Calculated properties

Task: estimate the r2SCAN result for C in an interstitial position (C_i) in cubic perovskite SrTaO3 (#221).
Answer: E_b of one added C atom -2.01 eV, relaxation volume of one C interstitial -7.1 Å3 and change in total cell magnetisation on addition of one carbon atom 0.00 μ_B

Task: estimate the r2SCAN result for interstitial C (C_i) in Ti3GaC2 MAX phase.
Answer: E_b of one added C atom -1.56 eV, relaxation volume of one C interstitial 4.3 Å3 and change in total cell magnetisation on addition of one carbon atom 0.00 μ_B

Q: What does r2SCAN give for C in an interstitial position (C_i) in La2MgRuO6 (#148)?
A: The E_b of one added C atom is -3.15 eV, the relaxation volume of one C interstitial is 17.5 Å3 and the change in total cell magnetisation on addition of one carbon atom is -2 μ_B.

Task: estimate the r2SCAN result for interstitial C (C_i) in Hf8C2O (#12).
Answer: E_b of one added C atom 1.41 eV, relaxation volume of one C interstitial 3.0 Å3 and change in total cell magnetisation on addition of one carbon atom 0.00 μ_B

Q: What does r2SCAN give for C in an interstitial position (C_i) in Ca2PdIn8 (#123)?
A: The E_b of one added C atom is -2.38 eV, the relaxation volume of one C interstitial is 8.2 Å3 and the change in total cell magnetisation on addition of one carbon atom is 0.00 μ_B.

Task: estimate the r2SCAN result for interstitial C in La3Co (Pnma).
Answer: E_b of one added C atom 0.25 eV, relaxation volume of one C interstitial 3.2 Å3 and change in total cell magnetisation on addition of one carbon atom -0.90 μ_B

Q: What does r2SCAN give for C in an interstitial position (C_i) in NdNi6Ge4 (#187) (remark: 4f moments left out)?
A: The E_b of one added C atom is -2.39 eV, the relaxation volume of one C interstitial is 8.6 Å3 and the change in total cell magnetisation on addition of one carbon atom is 0.00 μ_B.

Q: What does r2SCAN give for C in an interstitial position (C_i) in orthorhombic lutetium tungstate?
A: The E_b of one added C atom is -4.37 eV, the relaxation volume of one C interstitial is 4.8 Å3 and the change in total cell magnetisation on addition of one carbon atom is 0.00 μ_B.

Task: estimate the r2SCAN+rVV10 result for C in an interstitial position (C_i) in Cd2Zn2Te3Se (#5) (remark: with the framework broken).
Answer: E_b of one added C atom -4.81 eV

Q: What does r2SCAN+rVV10 give for interstitial C in MgCdTe2 (P-4m2)?
A: The E_b of one added C atom is -5.09 eV, the relaxation volume of one C interstitial is 13.6 Å3 and the change in total cell magnetisation on addition of one carbon atom is 2 μ_B.

Task: estimate the r2SCAN result for C in an interstitial position (C_i) in Pt5In (#65).
Answer: E_b of one added C atom -1.81 eV, relaxation volume of one C interstitial 12.0 Å3 and change in total cell magnetisation on addition of one carbon atom 0.00 μ_B

Task: estimate the r2SCAN result for C in an interstitial position (C_i) in ScNi2Ge (#194).
Answer: E_b of one added C atom -1.44 eV, relaxation volume of one C interstitial 12.1 Å3 and change in total cell magnetisation on addition of one carbon atom 0.00 μ_B

Q: What does r2SCAN give for C in an interstitial position (C_i) in τ4-FeAl3Si2 (#60)?
A: The E_b of one added C atom is -1.29 eV, the relaxation volume of one C interstitial is 6.8 Å3 and the change in total cell magnetisation on addition of one carbon atom is 0.00 μ_B.

Task: estimate the r2SCAN result for interstitial C (C_i) in Ti4Ta2C5 (#12).
Answer: E_b of one added C atom 1.09 eV, relaxation volume of one C interstitial -0.5 Å3 and change in total cell magnetisation on addition of one carbon atom 0.00 μ_B

Task: estimate the r2SCAN result for interstitial C in Co9Si4B2 (I-42m).
Answer: E_b of one added C atom -2.08 eV, relaxation volume of one C interstitial 5.3 Å3 and change in total cell magnetisation on addition of one carbon atom 1.33 μ_B

Q: What does r2SCAN give for interstitial C in RbFe2P2 (I4/mmm)?
A: The E_b of one added C atom is -2.17 eV, the relaxation volume of one C interstitial is 9.6 Å3 and the change in total cell magnetisation on addition of one carbon atom is 0.00 μ_B.